When Sc2ZnSnN4 in Pm is calculated with PBE0, the theoretical widest band gap in the vicinity of the Fermi level is 2.707 eV and the theoretical electronic gap between occupied and empty levels is 2.707 eV.